Simulation summary

hexagonal GaN, Mn_Ga-Be_i, charge +1, spin 5/2, about Cs symmetry, nucleus: Ga with 4 N at 1.90 to 1.96 Å, 3.0 Å from the atom with the most spin, mean of 2 alike / r2SCAN on HSE06 geometries (remark: the isotropic part lacks core polarization; in a test radical the isotropic part was over 25% off the all-electron value) / isotropic ⁶⁹Ga hyperfine coupling a: 8.92 MHz / axial ⁶⁹Ga hyperfine coupling b (A∥ = a + 2b): 0.77 MHz
β-Ga2O3 [C2/m], Te on O's site, charge +1, spin 1/2, on the O site with 3 Ga at a mean 1.91 Å, about Cs symmetry, nucleus: Ga with 4 O at 1.82 to 1.89 Å, 3.12 Å from the atom with the most spin, mean of 2 alike / DD-PBE0 on HSE06 geometries (remark: this charge is never the stable one; the isotropic part lacks core polarization) / isotropic ⁶⁹Ga hyperfine coupling a: -28.7 MHz / axial ⁶⁹Ga hyperfine coupling b (A∥ = a + 2b): 0.96 MHz